Simulation summary

compound  symmetry  system  functional  remark  result
CoPdSi4  R-3m, #166  uniaxial [0001] strain of -3%, laterally clamped  r2SCAN  -  energy relative to the unstrained cell 9.523 meV/atom; uniaxial stress, positive in tension -7.291 GPa
MnO  R-3m, #166  +2% uniaxial deformation along [11-20]  rigid-ion Morse (force field)  doubtful  energy relative to the unstrained cell 2.501 meV/atom; uniaxial stress, positive in tension 3.618 GPa
Co6AsP  C2, #5  biaxially strained by -0.5% in the (010) plane  PET-OMat-S (machine-learned potential)  -  energy relative to the unstrained cell 0.432 meV/atom; mean in-plane stress, positive in tension -1.228 GPa
tetragonal SrSnO3  I4/mcm  +1.5% biaxial strain in the (100) plane  PBEsol  -  energy relative to the unstrained cell 4.848 meV/atom; mean in-plane stress, positive in tension 4.035 GPa
KLaO2  R-3m  +2.4% biaxial strain in the (10-10) plane  PET-OMat-S+D3(BJ) (machine-learned potential)  -  energy relative to the unstrained cell 8.355 meV/atom; mean in-plane stress, positive in tension 2.936 GPa
ZrTi3N4  Cmmm, #65  (001) plane strained biaxially by +1.6%, remaining dimensions unchanged  GFN1-xTB (tight binding)  -  energy relative to the unstrained cell 8.873 meV/atom; mean in-plane stress, positive in tension 8.187 GPa
Fe4Co2PtNi  Amm2, #38  -3.6% uniaxial deformation along [100]  PET-OMat-S (machine-learned potential)  doubtful: it relaxed to a cell whose proportions differ from the given one's by over 8%  energy relative to the unstrained cell -1.369 meV/atom; uniaxial stress, positive in tension -0.099 GPa
WMoSe4  Pmmn, #59  -1.5% uniaxial deformation along [001]  GFN1-xTB (tight binding)  -  energy relative to the unstrained cell 2.042 meV/atom; uniaxial stress, positive in tension -2.310 GPa
LaScO3  P6_3/mmc, #194  +1% uniaxial deformation along [0001]  PBEsol  -  energy relative to the unstrained cell 0.591 meV/atom; uniaxial stress, positive in tension 1.397 GPa
Sr2HfTiO6  I4/m  +1% uniaxial strain along [110]  PBE  -  energy relative to the unstrained cell 0.904 meV/atom; uniaxial stress, positive in tension 2.403 GPa
cubic perovskite KMgF3  -  biaxially strained by -0.5% in the (110) plane  RPBE  -  energy relative to the unstrained cell 0.365 meV/atom; mean in-plane stress, positive in tension -0.623 GPa
wurtzite CdSe  P6_3mc, #186  -1% uniaxial deformation along [0001]  PET-OMat-S (machine-learned potential)  -  energy relative to the unstrained cell 0.520 meV/atom; uniaxial stress, positive in tension -0.566 GPa
rutile SnO2  -  biaxially strained by +1% in the (001) plane  PET-MAD-S 1.6 (machine-learned potential)  -  energy relative to the unstrained cell 2.332 meV/atom; mean in-plane stress, positive in tension 3.040 GPa
Cd2SSe  P3m1  -3% biaxial strain in the (0001) plane  PBE  -  energy relative to the unstrained cell 13.55 meV/atom; mean in-plane stress, positive in tension -2.624 GPa
SnSiO4  P2_1, #4  biaxially strained by -1% in the (010) plane  PET-MAD-S 1.6 (machine-learned potential)  -  energy relative to the unstrained cell 0.538 meV/atom; mean in-plane stress, positive in tension -0.598 GPa
KZnLaH6  P3m1, #156  under +1.5% shear between [0001] and [1-100]  PBEsol  -  energy relative to the unstrained cell 0.291 meV/atom; shear stress 0.566 GPa
Al5P3As2  I-4m2, #119  (110) plane strained biaxially by -2.25%, remaining dimensions unchanged  PET-OMat-S+D3(BJ) (machine-learned potential)  -  energy relative to the unstrained cell 12.79 meV/atom; mean in-plane stress, positive in tension -4.486 GPa
rhombohedral Al4C3  -  biaxially strained by -1.5% in the (0001) plane  r2SCAN  -  energy relative to the unstrained cell 7.752 meV/atom; mean in-plane stress, positive in tension -7.323 GPa
YScAl2N4  P2/m, #10  (001) plane strained biaxially by -1.5%, remaining dimensions unchanged  optB88-vdW  -  energy relative to the unstrained cell 8.272 meV/atom; mean in-plane stress, positive in tension -8.473 GPa
HgZnSSe  R3m, #160  -3.6% uniaxial deformation along [0001]  PET-OMAD-S (machine-learned potential)  -  energy relative to the unstrained cell 8.209 meV/atom; uniaxial stress, positive in tension -3.012 GPa
Li2TaNbO6  C2/m, #12  -2.4% uniaxial deformation along [100]  PBEsol  -  energy relative to the unstrained cell 4.093 meV/atom; uniaxial stress, positive in tension -4.226 GPa
TiTaVSi6  P2, #3  biaxially strained by -2% in the (001) plane  MACE-MPA-0 (machine-learned potential)  -  energy relative to the unstrained cell 17.72 meV/atom; mean in-plane stress, positive in tension -10.64 GPa
Al8C3Si3  Cm, #8  biaxially strained by +2% in the (001) plane  MACE-MPA-0 (machine-learned potential)  -  energy relative to the unstrained cell 4.336 meV/atom; mean in-plane stress, positive in tension 2.283 GPa
KBe2BO3F2  R32, #155  -1.6% uniaxial deformation along [11-20]  PET-OMat-S (machine-learned potential)  -  energy relative to the unstrained cell 1.984 meV/atom; uniaxial stress, positive in tension -3.130 GPa
In5AlP4As2  Cm  +3% biaxial strain in the (001) plane  PBEsol  -  energy relative to the unstrained cell 18.33 meV/atom; mean in-plane stress, positive in tension 3.707 GPa
HfPtSe2Te2  -  ultrathin sheet, biaxial strain ε_∥ = -0.75%  PET-OMAD-S (machine-learned potential)  -  energy relative to the unstrained cell 0.949 meV/atom; mean in-plane stress, positive in tension -0.528 N/m
BaSrRu2O6  Amm2, #38  biaxially strained by +1% in the (010) plane  SevenNet-l3i5 (machine-learned potential)  -  energy relative to the unstrained cell 2.244 meV/atom; mean in-plane stress, positive in tension 2.697 GPa
Ca2SnO4  Pbam  -1% uniaxial strain along [001]  rigid-ion Morse (force field)  -  energy relative to the unstrained cell 0.829 meV/atom; uniaxial stress, positive in tension -2.027 GPa
Ag2Cu3  R-3m  +1.12% shear strain between [1-100] and [0001]  EAM (force field)  -  energy relative to the unstrained cell 0.176 meV/atom; shear stress 0.347 GPa
SnGe7Se5Te3  Pm  +4.5% biaxial strain in the (001) plane, other dimensions held  rev-vdW-DF2  -  energy relative to the unstrained cell 25.80 meV/atom; mean in-plane stress, positive in tension 3.125 GPa
Ta2O5  Pbam, #55  (010) plane strained biaxially by +2.4%, remaining dimensions unchanged  LDA  -  energy relative to the unstrained cell 2.522 meV/atom; mean in-plane stress, positive in tension 1.252 GPa
Fe3Co2Pd5  C2/m, #12  biaxially strained by +0.8% in the (100) plane  SevenNet-l3i5 (machine-learned potential)  -  energy relative to the unstrained cell 1.549 meV/atom; mean in-plane stress, positive in tension 2.246 GPa